Q: What does ωB97M-V//ωB97X-D3(BJ) give for the reactant complex of the gas-phase ligand exchange RhCp(CO)2 + AlH3 → RhH(CO)2 + AlH2Cp (singlet) (remark: not checked against measurements)?
A: The H − H(separated reactants) at 298 K is -69.2 kJ mol⁻¹.

Q: What does r²SCAN+rVV10//rev-vdW-DF2 give for the reaction N(CH3)2* → CH3NCH2* + H* on Si-terminated Mo3Si(110) (remark: the same calculation in rev-vdW-DF2 missed its lab check)?
A: The forward barrier E_a,fwd, referenced to the adsorbed reactant is 1.01 eV.

Q: What does DD-RSH-CAM give for Ga-site Mn (MnGa) in α-gallium oxide (remark: the carriers may be the host's own; a charge may not be stable; this method missed its lab check)?
A: The most positive thermodynamically stable charge state is 4 e.

Q: What does DFT-r2SCAN give for fluorine substituting for oxygen in amorphous In2O3 (mean over sites, Fermi level at the conduction band minimum, against ½F2 and ½O2) (remark: a learned potential made the glass; not checked against measurements; some sites trap no further electrons)?
A: The formation energy of the defect in the +1 charge state is -1.70 eV.

Q: What does r²SCAN molecular dynamics give for one impact of a neutral 36 eV Ar atom on graphite(0001) surface (incident along the normal, aimed at a point 0.1 Å from the highest C atom, on a line that passes 0.10 Å from C at the top and 1.36 Å from C at the top, slab at 0 K, at the moment of the greatest force on the projectile) (remark: one trajectory, not a mean)?
A: The total force on the impinging particle is 34.5 eV/Å, the distance between the projectile and the nearest C atom is 1.37 Å, the depth of the incident particle beneath the highest host atom (negative when above) is -0.99 Å and the kinetic energy E_kin of the bombarding particle is 10.11 eV.

Task: estimate the r²SCAN with semicore states result for a Zn atom (bonded to 4 O at 1.94 to 2.06 Å) in a-InGaZnO (In:Ga:Zn = 1:1:4) (defect-free, quenched sample 2) (remark: such values missed their lab check; a learned potential made the glass).
Answer: ⁶⁷Zn C_Q 13.8 MHz

Task: estimate the DFT-r2SCAN result for the Zn-H pair (Zn_Al–H_i) in sapphire (alumina) (charge 0, C1 symmetry, local vibrational mode: the 2nd highest of 3, a bend or wag of H across its bond to O).
Answer: harmonic vibrational frequency 1288 cm-1 and harmonic wavenumber with deuterium substituted for the hydrogen atom of the defect 936 cm-1

Q: What does LAK on r²SCAN geometries give for arsenic-doped 3C-SiC (F-43m) with [As_Si] = 4.5×10²⁰ cm⁻³ (0.926% of that sublattice) (periodic array of neutral dopants, at the undoped r2SCAN lattice, no spin-orbit coupling) (remark: not checked against measurements)?
A: The doped-to-undoped band velocity ratio at the Fermi surface, corrected for supercell band folding is 1, the unfolded spectral weight at the Fermi level is 99 %, the site-projected band weight on As (Fermi surface) is 1.7 % and the contribution of the replaced host atom to the band at the Fermi surface before doping is 0.7 %.

Q: What does DLPNO-CCSD(T)/CBS//B3LYP-D4 plus ωB97M-V/SMD solvation give for the aqueous reaction Br2 + Si(OH)3(SiH3) → SiBr(OH)3 + SiH3Br (undissociated molecules at 1 mol/L in pure water, no explicit solvent) (remark: checked against only a few measurements)?
A: The reaction Gibbs energy Δ_rG at 25 °C is -296.6 kJ mol⁻¹.

Task: estimate the r²SCAN-D4//ωB97X-D3(BJ) result for the gas-phase dissociative ionization e⁻ + EtCp → C7H8 (SMILES CCC1=CC=C[C]1) + H⁺ + 2 e⁻ (parent molecule: ethylcyclopentadienyl radical) (remark: not checked against measurements).
Answer: thermochemical threshold E_th(0 K) 18.30 eV

Q: What does DFT-r2SCAN give for interstitial H near the interface of SiO2 on Si0.75Ge0.25(001) strained to Si (0.9 Å into the Si0.75Ge0.25 from interface 2, bonded to 2 Si at charge +1, bonded to 1 Si at charge -1) (remark: one site in one model; the same calculation in HSE06 missed its lab check)?
A: The energy of the +1/-1 transition level relative to the valence-band edge of Si0.75Ge0.25 is 0.36 eV.

Q: What does LAK on r²SCAN geometries give for an In atom (bonded to 5 O; 2.53 Å from the defect) at an O vacancy holding one H (charge +1; as H on metal; the missing O was bonded to 3 In and 1 Zn; nearest metals In at 2.1 Å, In at 2.1 Å, In at 2.5 Å, Zn at 2.7 Å and Ga at 3.1 Å) in non-crystalline InGaZnO4 formed by cooling at 3 kelvin per picosecond (remark: such values missed their lab check, which had only other elements; a learned potential made the glass)?
A: The ¹¹⁵In C_Q is 213 MHz.

Q: What does DFT-HSE06 give for Fe on Si's site in diamond cubic Si [Fd-3m] (in its lowest form at each charge) (remark: the spin is unsure)?
A: The change in defect formation energy at -1.5% volumetric strain under hydrostatic deformation, charge state 0 is 20 meV, the change in defect formation energy at +1.5% volumetric strain under hydrostatic deformation, charge state 0 is -23 meV, the formation energy relative to the unstrained crystal at -2% biaxial strain in the (001) plane, most stable orientation, defect charge 0 is -112 meV, the formation energy relative to the unstrained crystal at +2% biaxial strain in the (001) plane, most stable orientation, defect charge 0 is -200 meV, the strain-induced shift in formation energy for the lowest-energy defect orientation, uniaxial stress along [110], -1% strain, q = 0 is -69 meV and the strain-induced shift in formation energy for the lowest-energy defect orientation, uniaxial stress along [110], +1% strain, q = 0 is -36 meV.

Task: estimate the LAK on r²SCAN geometries result for an In atom (neighbours O at 2.12, 2.15, 2.17, 2.20 and 2.24 Å; nearest metal Ga at 2.96 Å; 2.19 Å from the defect) at an O vacancy (charge +1; the missing O was bonded to 2 In and 2 Zn; nearest metals Zn at 1.8 Å, Zn at 1.9 Å, In at 2.2 Å, In at 2.6 Å and Ga at 3.3 Å) in amorphous In-Ga-Zn oxide (In:Ga:Zn = 2:1:2) (remark: a learned potential made the glass; it may ionize in a larger cell; this form is never the stable one in HSE06).
Answer: local s spin magnetization inside the PAW sphere 0.007 electrons, spin-up minus spin-down p occupancy of the atom's PAW sphere 0.009 electrons and d-orbital spin population in the atom's PAW sphere 0.007 electrons

Q: What does ωB97M-V/SMD//B3LYP-D4 with 12 explicit outer waters give for the displacement of 2 H2O from [Hf(OH)2(H2O)6]²⁺(aq) by H4SiO4(aq) to form [Hf(H3SiO4)(OH)(H2O)5]²⁺(aq) (ligand, in any protonation state: silicate) (remark: not checked against measurements, and ωB97M-V/SMD's mean absolute error on binding constants is 1.8 log units)?
A: The logarithm of the equilibrium constant (log_10 K) at 25 °C is 2.2 and the standard-state reaction Gibbs free energy (25 °C) is -12.7 kJ mol⁻¹.

Q: What does r²SCAN+rVV10//rev-vdW-DF2 give for the reaction Mo(CO)6* + O* → Mo(CO)5* + CO2* on Mo(110) precovered with 9.1 O per nm² (1.75 nm² cell) (remark: the same calculation in rev-vdW-DF2 missed its lab check on clean surfaces' barriers; the barrier may be too high, as the path starts above the reactants' lowest state; the saddle has no imaginary mode on a rigid slab)?
A: The E_a relative to separately adsorbed reactants is 2.58 eV.

Q: What does PBE0-D3(BJ)//ωB97X-D3(BJ) give for the gas-phase dissociation ZnCl(NEt2) → Zn(NEt2) + Cl (remark: not checked against measurements)?
A: The BDE at 0 K is 4.61 eV.

Task: estimate the r²SCAN+rVV10 result for the band of the bend of OH bonded to Si (the highest in wavenumber of 4 such; one mode per cell) at the reacting site before the step O-H* + HfCl4 → O-HfCl3* + HCl on a-SiO2 (4.1 OH/nm²) (1.5 nm² cell) (remark: such values missed their lab check in r2SCAN+rVV10; one small patch, and a learned potential made the glass).
Answer: harmonic frequency 1078 cm-1

Q: What does transition-state theory on r²SCAN+rVV10 give for an isolated Mo adatom at a close-packed step edge of Ir(100) (remark: this method missed its lab check on barriers)?
A: The terrace diffusion hop rate per path at 25 °C is 4.1e-11 s⁻¹, the terrace diffusion hop rate per path at 100 °C is 1.7e-06 s⁻¹, the terrace diffusion hop rate per path at 250 °C is 0.31 s⁻¹ and the terrace diffusion hop rate per path at 400 °C is 250 s⁻¹.

Q: What does r²SCAN-D4//ωB97X-D3(BJ) give for gaseous WOF4(AsH3) (name: (arsine)tetrafluorooxotungsten) (remark: not checked against measurements)?
A: The vertical ionization energy is 10.97 eV, the IP_ad is 9.66 eV, the vertical first electron affinity is 1.16 eV, the EA_adiab is 1.80 eV and the vertical photodetachment energy of the anion is 2.36 eV.

Task: estimate the B2GP-PLYP-D3(BJ)//ωB97X-D3(BJ) result for gas-phase negative ion formation via e⁻ + BFCl → BCl⁻ + F (remark: not checked against measurements).
Answer: thermochemical threshold E_th(0 K) 5.54 eV

Task: estimate the PBEsol on r²SCAN geometries result for B substituting for Ta in amorphous Ta50Si20N30 (mean over sites) (remark: not checked against measurements; a learned potential made the glass; some hops differ from the host atom's; sites were chosen for an easy hop of the host's atom).
Answer: impurity–vacancy binding energy with a neighboring V_Ta (positive values mean attraction) -0.10 eV and excess activation energy of vacancy-mediated hopping over Ta's own (hop barrier difference less vacancy binding) -0.81 eV

Q: What does DFT (LDA) give for polar orthorhombic (Pca21) HfO2 with La on 6.25% of the cation sites, Y on 6.25% of the cation sites and compensating vacancies on 3.12% of the O sites (stress-free, one quasi-random Hf28La2Y2O62 cell, uniform polarization reversal through the tetragonal structure) (remark: not checked against measurements; includes an atom's hop to another site; the tetragonal structure is distorted)?
A: The ferroelectric switching barrier is 16.9 meV per formula unit, the energy of the switched state relative to the initial state, with the dopant sites unchanged is -0.6 meV per formula unit and the ferroelectric polarization P_s along c, half of the total reversal 2P_s is 38.0 μC cm⁻².

Q: What does DFT-HSE06 give for interstitial Co in 4H-SiC [P63mc] (in the lowest form on its migration path) (remark: the supercell may bias an open shell's anisotropy; not checked against measurements)?
A: The lowest diagonal component of the elastic dipole tensor in its principal axes, for charge state +1 and a Fermi level at the valence band edge (positive if it swells the crystal) is 5.4 eV, the P_2 (principal elastic dipole components ordered P_1 ≤ P_2 ≤ P_3, positive = expansive), q = +1, E_F = E_VBM is 14.6 eV and the P_max(q = +1, E_F = E_VBM), largest eigenvalue of the elastic dipole tensor (positive = expansion) is 14.6 eV.